Computed values

| crystal | space group | case | functional | remark | ΔE_sub [eV] |
|---|---|---|---|---|---|
| Sr2CuO4 | No. 139 | nitrogen-on-oxygen substitution (NO) (next to 1 Cu), 1 in 20 | DFT (PBE) | - | 4.5 |
| TaNbC2 | R-3m | Sc substituting for Nb, 1 in 7 | MACE-MPA-0 (machine-learned potential) | - | -1.1 |
| SnSi4C5 | P3m1 | Ga substituting for Si (site 1 of 4), 1 in 16 | DFT (PBEsol) | - | 1.9 |
| Al2Cu | No. 164 | silver-on-copper substitution (AgCu), 1 in 9 | PET-OMat-S (machine-learned potential) | - | 0.3 |
| zinc-blende CdS | - | phosphorus-on-sulfur substitution (PS), 1 in 16 | MACE-MPA-0 (machine-learned potential) | - | 1.4 |
| RuRhAgAl | No. 216 | manganese-on-ruthenium substitution (MnRu), 1 in 8 | MACE-MPA-0 (machine-learned potential) | - | -0.7 |
| C3Si | No. 156 | indium-on-silicon substitution (InSi), 1 in 9 | r2SCAN meta-GGA | doubtful | 6.1 |
| stishovite (SiO2) | No. 136 | silver-on-silicon substitution (AgSi), 1 in 8 | DFT (PBEsol) | - | 10.6 |
| BiSbTe3 | - | indium-on-bismuth substitution (InBi) in a sheet, 1 in 4 | DFT (PBE) | - | 0.1 |
| Ga5AlN3P3 | P3m1 | Si substituting for N (next to 3 Al and 1 Ga), 1 in 9 | revPBE | doubtful: it includes the strain energy of another functional's geometry | 1.9 |
| MgCdZn4O6 | P3m1 | Ga substituting for Zn (site 4 of 4), 1 in 12 | DFT (PBE) | - | -0.6 |
| InGaZnO4 | No. 160 | nitrogen-on-oxygen substitution (NO) (next to 1 Ga and 3 Zn), 1 in 16 | DFT (PBEsol) | doubtful: it includes the strain energy of another functional's geometry | 4.7 |
| Sn2Si3C4Ge | No. 156 | nitrogen-on-carbon substitution (NC) (next to 3 Si and 1 Sn), 1 in 16 | DFT (PBE) | - | 0.2 |
| ScB3O6 | No. 5 | lead-on-scandium substitution (PbSc), 1 in 4 | optB86b-vdW | doubtful: it includes the strain energy of another functional's geometry | 7.3 |
| ordered Sn0.5Si0.5O2 | No. 65 | antimony-on-tin substitution (SbSn), 1 in 4 | PBE+D3 | - | 2.1 |
| ZnAlGaSe4 | No. 82 | indium-on-gallium substitution (InGa), 1 in 5 | DFT-LDA | doubtful: it includes the strain energy of another functional's geometry | 0.2 |